Simulation summary

Formula	Symmetry	Case	Method	Remark	Result
ZrTi$_{2}$C$_{3}$	I4/mmm	N$_{C}$ (next to 2 Ti and 4 Zr), sublattice concentration 1/15	BEEF-vdW	doubtful: it includes the strain energy of another functional's geometry	substitution energy -2.14 eV
Ca$_{5}$CoO$_{6}$	C2/m	neutral V$_{Ca}$ (site 1 of 3), relative to the pure elements, supercell of 36 atoms	SOGGA11	doubtful: it includes the strain energy of another functional's geometry	defect formation energy 3.13 eV
Rh$_{5}$Sn$_{3}$	Cmmm	Pt$_{Rh}$ (next to 6 Rh and 6 Sn), sublattice concentration 1/20	HSE06 hybrid DFT	-	density of states within about 0.4 eV of the Fermi level 0.331 states/eV per atom
Pt$_{2}$NiCuAl$_{6}$	P3m1	neutral Pt$_{i}$, 30-atom supercell	vdW-DF-cx	-	density of states within about 0.4 eV of the Fermi level 0.217 states/eV per atom
Cd$_{3}$ZnS$_{3}$Te	P3m1	(11$\bar{2}$0) slab, 6.2 Å slab	HISS	-	ionization potential 6.44 eV
Ba$_{3}$Al$_{2}$Ge$_{2}$	Immm	(100) slab, 6.5 Å slab	DFT (PBEsol)	-	surface energy 0.80 J/m²
PtPd$_{4}$Bi	C2/m	-	DFT (PBEsol)	without LO-TO splitting	top optical phonon 192 cm⁻¹
CsRbNa2Cu2P2	Pm	-	DFT (PBEsol)	-	mean electron mass 0.24 electron masses
Zr$_{3}$Co$_{3}$ZnHg$_{2}$	Amm2	-	HSE06 hybrid DFT	-	net moment 0.33 μB per atom
La5FeAg2	Pbam	(010) surface, 12.2 Å film	r2SCAN meta-GGA	doubtful: it includes the strain energy of another functional's geometry	surface energy 0.69 J/m²
WMo$_{2}$VSe$_{8}$	Pmm2	-	rVV10	-	density of states within about 0.4 eV of the Fermi level 0.383 states/eV per atom
Co2Pt2Ni3	R-3m	Fe substituting for Ni (next to 6 Co and 6 Ni), 16.7% Fe	r2SCAN meta-GGA	-	lattice constant a 2.642 Å; lattice constant c 43.24 Å; mean distance from the doped site to its 12 nearest neighbours 2.535 Å; change in volume per atom 0.873 %
AuOCl	R$\bar{3}$	P$_{O}$, sublattice concentration 1/12	r²SCANh	-	computed widest gap near the Fermi level 1.406 eV; computed gap between filled and empty levels 1.406 eV; net spin moment of the cell 1 μB; largest spin moment on one atom 0.281 μB
TaCo$_{3}$	I4/mmm	(100) slab, 3.6 Å slab	SevenNet-0 (machine-learned potential)	-	surface energy 2.40 J/m²
FeTi2O5	Cmcm	(001) surface, 5.0 Å film	r²SCAN+rVV10	-	ionization potential 4.06 eV
Zr$_{2}$NiS$_{4}$	Cm	(010) slab, 7.3 Å slab	DFT-LDA	-	computed band gap 0.53 eV